Computed values

| formula | system | functional | remark | result |
|---|---|---|---|---|
| the reaction SiH2I2* → SiH2I* + I* on Si-terminated C54-TiSi2(111) | - | harmonic transition-state theory on optB88-vdW//rev-vdW-DF2 | the same calculation in rev-vdW-DF2 missed its lab check on barriers; a pose with a barely broken bond is lower; it probably has a faster way to split | log10 kf(200 °C) in s⁻¹ 8.4; log10 kf(300 °C) in s⁻¹ 9.2; log10 kf(400 °C) in s⁻¹ 9.7 |
| the reaction CH2CCH2* → CH2CCH* + H* on Al-terminated RuAl(100) | - | harmonic transition-state theory on optB88-vdW//rev-vdW-DF2 | the same calculation in rev-vdW-DF2 missed its lab check on barriers | log10 kf(200 °C) in s⁻¹ 0.4; log10 kf(300 °C) in s⁻¹ 2.6; log10 kf(400 °C) in s⁻¹ 4.1; log10 kb (s⁻¹ per site, unit coverages) at 300 °C 4.4; log10 of the reaction probability per gas-surface collision at 300 °C -0.1 |
| reaction Mo(N(CH3)2)* → Mo* + N(CH3)2* on Mo/N-terminated β-Mo2N(001) | - | harmonic transition-state theory on optB88-vdW//rev-vdW-DF2 | the same calculation in rev-vdW-DF2 missed its lab check on barriers | log10 kf(200 °C) in s⁻¹ 4.6; log10 kf(300 °C) in s⁻¹ 6.0; log10 kf(400 °C) in s⁻¹ 7.1; log10 kb (s⁻¹ per site, unit coverages) at 300 °C 10.3 |
| AlH(CH3)2Cl* fragmentation step giving AlH(CH3)Cl* + CH3* on a NiAl(110) slab with an Al/Ni mixed termination | - | harmonic transition-state theory on rev-vdW-DF2 | this method missed its lab check on barriers; an earlier saddle may be higher | log10 kf(200 °C) in s⁻¹ 7.4; log10 kf(300 °C) in s⁻¹ 8.1; log10 kf(400 °C) in s⁻¹ 8.6; log10 kb (s⁻¹ per site, unit coverages) at 300 °C 4.0 |
| dissociation of adsorbed CH3CCH into adsorbed CH3CC and an adsorbed H atom on Si-terminated PtSi(011) (axes b < a < c) | - | harmonic transition-state theory on r2SCAN+rVV10//rev-vdW-DF2 | the same calculation in rev-vdW-DF2 missed its lab check on barriers | log10 kf(200 °C) in s⁻¹ -6.5; log10 kf(300 °C) in s⁻¹ -2.8; log10 kf(400 °C) in s⁻¹ -0.2; log10 kb (s⁻¹ per site, unit coverages) at 300 °C -1.3; log10 of the reaction probability per gas-surface collision at 300 °C 0.0 |
| loss of one O atom from adsorbed MoO2Br to the Mo(321) surface, leaving MoOBr* and O* | - | harmonic transition-state theory on rev-vdW-DF2 | this method missed its lab check on barriers; no saddle was found on the path | log10 kf(200 °C) in s⁻¹ 7.5; log10 kf(300 °C) in s⁻¹ 8.6; log10 kf(400 °C) in s⁻¹ 9.4; log10 kb (s⁻¹ per site, unit coverages) at 300 °C 5.1 |
| Co/Si-terminated CoSi(100): SiH2OC(CH3)(CHC(CH3)(O))* -> SiHOC(CH3)(CHC(CH3)(O))* + H* | - | harmonic transition-state theory on rev-vdW-DF2 | this method missed its lab check on barriers | log10 kf(200 °C) in s⁻¹ 9.4; log10 kf(300 °C) in s⁻¹ 10.2; log10 kf(400 °C) in s⁻¹ 10.8 |
| the reaction Rh(acac)(cod)* → Rh(cyclo[CH2CH2CHCHCH2CHCHCH])(acac)* + H* on Rh(111) | acac: acetylacetonate, cod: 1,5-cyclooctadiene | harmonic transition-state theory on r2SCAN+rVV10//rev-vdW-DF2 | the same calculation in rev-vdW-DF2 missed its lab check on barriers; the slab's lower magnetic state isn't used | log10 kf(200 °C) in s⁻¹ 6.8; log10 kf(300 °C) in s⁻¹ 7.8; log10 kf(400 °C) in s⁻¹ 8.5; log10 kb (s⁻¹ per site, unit coverages) at 300 °C 2.6; log10 of the reaction probability per gas-surface collision at 300 °C 0.0 |
| step c-[CH(SiH2)CHCHCHCH](ad) → c-[CH(SiH)CHCHCHCH](ad) + H(ad) on the Si-terminated (011) facet of MnP-structured RhSi (b < a < c) | - | harmonic transition-state theory on RPBE//rev-vdW-DF2 | - | log10 kf(200 °C) in s⁻¹ 8.9; log10 kf(300 °C) in s⁻¹ 9.7; log10 kf(400 °C) in s⁻¹ 10.3; log10 kb (s⁻¹ per site, unit coverages) at 300 °C 9.8 |
| carbon-depositing step CNH* → NH* + C* on mixed nitrogen/titanium-terminated TiN(100) | - | harmonic transition-state theory on RPBE//rev-vdW-DF2 | - | log10 kf(200 °C) in s⁻¹ -1.6; log10 kf(300 °C) in s⁻¹ 1.1; log10 kf(400 °C) in s⁻¹ 2.9; log10 kb (s⁻¹ per site, unit coverages) at 300 °C 7.0 |
| the reaction SiH2Cl* → SiHCl* + H* on Ir(111) | - | harmonic transition-state theory on optB88-vdW//rev-vdW-DF2 | the same calculation in rev-vdW-DF2 missed its lab check on barriers; the saddle is mainly another motion than the bond's breaking | log10 kf(200 °C) in s⁻¹ 11.5; log10 kf(300 °C) in s⁻¹ 11.7; log10 kf(400 °C) in s⁻¹ 11.8; log10 kb (s⁻¹ per site, unit coverages) at 300 °C 4.3 |
| loss of one O atom from adsorbed CH2CHCHCH2O to the Ru(10-15) surface, leaving CH2CHCHCH2* and O* | - | harmonic transition-state theory on optB88-vdW//rev-vdW-DF2 | the same calculation in rev-vdW-DF2 missed its lab check on barriers | log10 kf(200 °C) in s⁻¹ 5.4; log10 kf(300 °C) in s⁻¹ 6.8; log10 kf(400 °C) in s⁻¹ 7.9; log10 kb (s⁻¹ per site, unit coverages) at 300 °C -4.1 |
| bond-breaking step that turns adsorbed Hf(NH)Br2 into adsorbed Hf(NH)Br plus bromine adatom on Hf/N-terminated HfN(100) | - | harmonic transition-state theory on r2SCAN+rVV10//rev-vdW-DF2 | the same calculation in rev-vdW-DF2 missed its lab check on barriers; the program warned about an electronic state | log10 kf(200 °C) in s⁻¹ 8.7; log10 kf(300 °C) in s⁻¹ 9.4; log10 kf(400 °C) in s⁻¹ 9.8; log10 kb (s⁻¹ per site, unit coverages) at 300 °C 7.6 |
| cleavage of hydrogen from surface-bound CH3CH2CH3, with CH3CH2CH2 and H both staying adsorbed, on tetragonal MoSi2(112) terminated by silicon | - | harmonic transition-state theory on RPBE//rev-vdW-DF2 | the reactant is unbound in this method, so this means little | log10 kf(200 °C) in s⁻¹ -4.1; log10 kf(300 °C) in s⁻¹ -1.4; log10 kf(400 °C) in s⁻¹ 0.6 |
| bond-breaking step that turns adsorbed CH2CH into adsorbed CH2C plus hydrogen adatom on Al/Rh-terminated RhAl(110) | - | harmonic transition-state theory on optB88-vdW//rev-vdW-DF2 | the same calculation in rev-vdW-DF2 missed its lab check on barriers | log10 kf(200 °C) in s⁻¹ 8.9; log10 kf(300 °C) in s⁻¹ 9.7; log10 kf(400 °C) in s⁻¹ 10.2; log10 kb (s⁻¹ per site, unit coverages) at 300 °C 9.6 |
| loss of one O atom from adsorbed COOH to the Ni(111) surface, leaving COH* and O* | - | harmonic transition-state theory on RPBE//rev-vdW-DF2 | - | log10 kf(200 °C) in s⁻¹ -1.3; log10 kf(300 °C) in s⁻¹ 1.1; log10 kf(400 °C) in s⁻¹ 2.9; log10 kb (s⁻¹ per site, unit coverages) at 300 °C 0.3 |